theta-Al<sub>2</sub>O<sub>3</sub>, Mg-Hf pair (Mg<sub>Al</sub>–Hf<sub>Al</sub>), charge +1, spin 1/2, on the Al site with 6 O at a mean 1.93 Å and the Al site with 6 O at a mean 1.93 Å, about C1 symmetry, nucleus: O with 3 Al at 1.76 to 1.89 Å, 2.93 Å from the atom with the most spin; PBEsol on HSE06 geometries (remark: HSE06, which gave the structure, may spread the hole too far); isotropic ¹⁷O HFCC -4.94 MHz; anisotropic ¹⁷O hyperfine coupling constant b (A∥ = a + 2b) -9.98 MHz; ¹⁷O NQCC 1.74 MHz; net spin within the atom's Voronoi cell 0.062 electrons
CHOH on Al/Ru-terminated RuAl(110); rev-vdW-DF2; net QTAIM charge on the adsorbate -0.70 e; ΔΦ upon adsorption (1 adsorbate per 1.01 nm²) -0.35 eV; highest harmonic vibrational frequency of the adsorbate 3497 cm⁻¹
reaction Zn(C2H5)2(g) + 1/2 [NiCl2]2(g) → Ni(s) + ZnCl2(g) + C2H4(g) + C2H6(g); ωB97M(2) with measured sublimation enthalpies (remark: the same calculation in ωB97M-V missed its lab check); enthalpy change of the reaction at 298 K -1.93 eV
gas-phase ligand exchange Ni(acac)2 + SiH<sub>2</sub>I<sub>2</sub> → Ni(acac)I + SiH<sub>2</sub>IOC(CH<sub>3</sub>)(CHC(CH<sub>3</sub>)(O)), acac: acetylacetonate; r2SCAN-D4//ωB97X-D3(BJ) (remark: not checked against measurements; a ground state's spin is unsure); heat of reaction ΔH at 298 K 8.8 kJ/mol